Computed values

According to HSE06 hybrid DFT, Ba2TiNbO6 in P4/mmm, no. 123 has a density of electronic states g(E) within roughly 0.4 eV on either side of the Fermi level of 0.179 states/eV per atom.

According to r²SCAN+rVV10, a Sr substitutional on Ba (Sr_Ba) in Ba2ZnReO6 in Fm-3m, no. 225 (1 in 8) has a cell spin magnetic moment of 4 μ_B and a maximum spin magnetic moment on a single atom of 0.554 μ_B.

At the r2SCAN meta-GGA level, the (110) surface of WIr3Co2 in C2/m (5.1 Å film) shows a density of electronic states g(E) within roughly 0.2 eV on either side of the Fermi level of 0.974 states/eV per atom, a near-EF spin polarization of -17.88 % and a maximum spin magnetic moment on a single atom of 2.126 μ_B.

At the SevenNet-l3i5 (machine-learned potential) level, a neutral P interstitial in In8PAs3Sb4 in R3m (48-atom cell, from the pure elements) shows an E_form of 1.24 eV.

At the r2SCAN meta-GGA level, the VZrCN (11-20) surface in R-3m, no. 166 (6.2 Å film) shows a mean nearest-neighbor separation of 2.010 Å, a film thickness measured between the outermost atomic centers of 4.761 Å and a shortest interatomic distance d_min of 1.871 Å.

According to rVV10, Ca2MnRe3O16 in Cm has a polycrystalline transverse sound velocity of 1.793 km/s and a θD from the mean sound velocity of 236.5 K.

According to MACE-MPA-0 (machine-learned potential), RbCuCl3 in I4/mmm, no. 139 has a lowest optical-branch frequency at the BZ center (negative for an imaginary mode) of 29.20 cm⁻¹.

According to r2SCAN meta-GGA, a thin (100)-oriented layer of Ta4Mo (about 11 Å thick ({210} on the underlying cubic axes)) has a vacuum work function of 4.01 eV.

At the r2SCAN meta-GGA level, a C substitutional on N (C_N) in ScZrN in P3m1, no. 156 (1 in 9) shows an a of 3.256 Å, a length of lattice vector c of 5.368 Å, a mean dopant–neighbour distance over the 6 closest atoms of 2.271 Å and a ΔV/V (per-atom volumes) of 0.844 %.

At the DFT (PBEsol) level, an As substitutional on Se (As_Se) (next to 1 Cd and 3 Hg) in Cd2HgSSe2 in P3m1, no. 156 (1 in 8) (remark: doubtful: the moment doesn't fit the electron count, so bands are partly filled on this k-mesh) shows a theoretical occupied-unoccupied gap of 0.000 eV.

At the HSE06 hybrid DFT level, a neutral Ge vacancy (next to 3 Te) in Ge2Bi2STe4 in R3m (36-atom cell) (remark: doubtful) shows a cell spin magnetic moment of 0.499 μ_B and a maximum spin magnetic moment on a single atom of 0.036 μ_B.

At the r2SCAN meta-GGA level, Ta substituting for Ti (6-fold site) in TiO in P-62m (1 in 18) shows an a of 4.981 Å, a length of lattice vector c of 2.892 Å, a mean dopant–neighbour distance over the 6 closest atoms of 2.117 Å and a ΔV/V (per-atom volumes) of 0.987 %.